Calculated properties

Within PBEsol ΔSCF on r2SCAN geometries, the B_Mg–F_O pair in rocksalt MgO (charge +2, atom: B with 3 O at 1.40 to 1.41 Å and 3 Mg at 2.44 Å, part of the defect) (remark: such values missed their lab check, which had only other elements) is found to have a B 1s XPS chemical shift vs. B on the Mg site (q = +1) of 0.30 eV.
Within r2SCAN ΔSCF on r2SCAN+rVV10 geometries, a B atom (bonded to 3 Cl, and to N of the surface) of intact adsorbed BCl3 on AlN(10-10) slab with each top Al terminated by a single NH2 and each top N by a single H (adsorbed at a surface density of 1.08 × 10¹⁴ per cm²) (remark: not checked against measurements) is found to have a ΔE_B(B 1s) relative to B bound to 3 Cl in BCl3(g) of -3.24 eV, a B 1s binding-energy shift excluding final-state relaxation, relative to B coordinated to 3 Cl in gaseous BCl3 of -1.85 eV and a final-state component ΔE_final of the B 1s shift from B bonded to 3 Cl in BCl3 gas of -1.39 eV.
Within r2SCAN ΔSCF on r2SCAN+rVV10 geometries, a B atom (bonded to 3 Cl, and to Ge of the surface) of intact adsorbed BCl3 on bare Ge(100), with buckled dimers (p(2×2)) (coverage 0.78 per nm²) (remark: not checked against measurements; partly dissociated, with a bond stretched by over 18%; at best metastable, as a reacted form is lower; less sure, as electrons probably drifted into a level that the hole pulls down) is found to have a ΔE_B(B 1s) relative to B bound to 3 Cl in BCl3(g) of -3.83 eV and a final-state component ΔE_final of the B 1s shift from B bonded to 3 Cl in BCl3 gas of -2.77 eV.
A B atom (bonded to 3 F, and to N of the surface) of intact adsorbed BF3 on bare GaN (10-10) substrate (adsorbed at a surface density of 1.01 × 10¹⁴ per cm²) was studied in PBEsol ΔSCF on r2SCAN+rVV10 geometries (remark: not checked against measurements; partly dissociated, with a bond stretched by over 18%), where its ΔE_B(B 1s) relative to B bound to 3 F in BF3(g) equals -4.50 eV.
Within r2SCAN ΔSCF, the O_N–Si_B pair in h-BN (P63/mmc, No. 194) (at the measured lattice, charge 0, atom: B with 2 N at 1.42 to 1.44 Å and 1 O at 1.44 Å, 1.4 Å from the defect) (remark: such values missed their lab check, which had only other elements) is found to have a B 1s XPS chemical shift relative to the defect-free host of 1.39 eV, an initial-state term of ΔE_B(B 1s) (defective minus perfect crystal) of 1.33 eV and a screening contribution to the B 1s binding-energy shift with respect to the pristine crystal of 0.06 eV.
A B atom (in B2H5; bonded to 3 H and B, and to 3 W of the surface) of the adsorbed product of the step B2H6 → H* + B2H5* (B2H6 dissociates at its B-H bond) on clean W(110) (adsorbed at a surface density of 0.88 × 10¹⁴ per cm²) was studied in RPBE ΔSCF on r2SCAN+rVV10 geometries (remark: not checked against measurements; the product may have lower forms), where its B 1s CLS (reference: B bonded to 4 H and B in B2H6 gas, adsorbate-free surface WF added) equals -2.42 eV.
The As_B–C_As pair in cubic BAs (F-43m, No. 216) (charge -1, atom: B with 1 C at 1.63 Å and 3 As at 2.07 to 2.19 Å, 1.6 Å from the defect) was studied in r2SCAN ΔSCF (remark: such values missed their lab check, which had only other elements; one k-point can split like atoms by about 0.3 eV), where its B 1s XPS chemical shift relative to the defect-free host equals -0.27 eV, its initial-state term of ΔE_B(B 1s) (defective minus perfect crystal) equals -0.34 eV and its screening contribution to the B 1s binding-energy shift with respect to the pristine crystal equals 0.07 eV.